Calculated properties

vdW-DF3-opt2 gives SbCl₅ [P2₁/c, No. 14] (at 3 GPa) an electron effective mass of 0.72 m_0.